DFT results

formula	space group	system	theory	result
trigonal GaAlN2	P3m1, trigonal	-	Meep, on r2SCAN with the gap of HSE06	efficiency η of a metalens zone (λ = 365 nm) 72.7 %
InNbO4	P2/c	start: r²SCAN	G₀W₀@r2SCAN	minimum direct band gap Eg (G0W0 on r2SCAN) 5.28 eV; minimum direct gap minus fundamental gap from G0W0 on top of r2SCAN 0.15 eV